DFT results

* PtCu2Er2Ba3O10 (space group C2/m, No. 12), absolute temperature 300 K: r2SCAN meta-GGA lattice thermal conductivity (a) 3.8 W/(m K), lattice thermal conductivity (b) 4.2 W/(m K), lattice thermal conductivity (c) 3.9 W/(m K)
* Ca5MnSe6 (space group C2/m), at 600 K: r2SCAN+rVV10 lattice thermal conductivity (a) 2.1 W/(m K), lattice thermal conductivity (b) 2.1 W/(m K), lattice thermal conductivity (c) 2.2 W/(m K)